Calculated properties

Crystal  Symmetry  System  Theory  Remark  Electron effective mass m* [m_0]  experiment
rhombohedral La$_2$CF$_2$  R-3m  -  rev-vdW-DF2  doubtful: two programs disagree under rev-vdW-DF2  0.58  -
ZnPb4Te2Se3  Cm  -  PBEsol  doubtful: the gap is so narrow that the bands may be inverted  0.24  -
tetragonal Cs$_3$TcO$_4$  I-42m  -  HSE06  -  1.02  -
monoclinic Co$_2$BiAsS$_2$  P2$_1$  on the lattice of Ir2BiAsS2  HSE06  -  1.62  -
monoclinic Na$_5$AgAs$_2$S$_8$  Pm  +0.75% uniaxial strain along [010]  PBEsol  -  0.38  -
pyrite-type SiN$_2$  -  -1.2% biaxial strain in the (001) plane  PBEsol  -  0.66  -
CaSeF  C2/m  -  HSEsol+SOC  -  0.68  -
hexagonal diamond Si  -  +0.75% shear strain between [0001] and [1-100]  MS0  doubtful  0.29  unstrained Si (phase not stated): electron mass = 0.19 m_e (smallest effective mass)
cubic Cs$_3$PoF  Pm-3m  -  r2SCAN  -  0.22  -
trigonal Y$_2$STeH$_2$  P-3m1  -  WC  doubtful  0.27  -
NaLiScSbS4  P2/m  -  HSE06  -  0.49  -
SnPtS4  P2/m  -  LDA (VWN)  -  0.48  -
triclinic C$_{12}$H$_{12}$Cl$_4$N$_2$Pd  P-1  -  r2SCAN+D3(BJ)  -  1.02  -
triclinic Hg$_3$GeO$_4$  P1  -1.5% biaxial strain in the (100) plane  rev-vdW-DF2  -  0.58  -
MnGaSi  Pnma  -  PBEsol  doubtful: the gap is so narrow that the bands may be inverted  0.92  -
AgYPo2  R-3m  -  LDA (VWN)  -  0.41  -
cubic Cs$_2$NaGaBr$_6$  Fm-3m  -  HSE06  -  0.34  -
orthorhombic N  Immm  -  LDA  doubtful: it relaxed to a cell whose proportions differ from the given one's by over 8%  1.38  -
CaCu2S2  P-3m1  -  v2-sregTM  -  0.20  -
CdZrO3  R-3  -  LDA+U  -  0.51  -
rhombohedral Lu$_3$Ga$_2$Al$_2$N$_7$  R3m  -  BEEF-vdW  -  0.31  -
orthorhombic C$_5$BCl$_2$MnO$_5$  Fdd2  -  r2SCAN+D3(BJ)  -  2.38  -
BaLuCuTe3  Cmcm  -  PBEsol  -  0.47  -
tetragonal NaBe$_4$As$_3$  P4/mmm  -  BEEF-vdW  doubtful: the gap is so narrow that the bands may be inverted  0.42  -